Calculated properties

MgSnN2 (R3m); PW91; Hill-averaged shear modulus GH: 52.36 GPa; Young's modulus (Voigt–Reuss–Hill average): 135.0 GPa; second-order elastic constant C11: 198.5 GPa; second-order elastic constant C12: 68.33 GPa; second-order elastic constant C13: 52.56 GPa; second-order elastic constant C33: 214.8 GPa
orthorhombic Co-Pd compound Co₃Pd (No. 44), no spin; DFT (LDA); computed band-gap energy: 0.00 eV
tetragonal hafnium zirconium selenide (Hf₂Zr₃Se₁₀) (No. 139); MACE-MPA-0 (machine-learned potential) (remark: without LO-TO splitting); top zone-centre optical mode: 173 cm⁻¹
tetragonal Fe-Co-Pt compound Fe₄Co₃Pt (No. 123), +2% biaxial strain in the (100) plane; DFT-PBEsol; net magnetic moment μ: 2.12 Bohr magnetons per atom